1. orthorhombic GaAl₅As₆ [C222]: DFT-r2SCAN softest optical mode frequency at q = 0 (negative if unstable) 89.59 cm-1, κl,avg (300 K) 47.38 W/m-K, isotropic average of the lattice thermal conductivity tensor at room temperature in the absence of isotopic disorder 47.91 W/m-K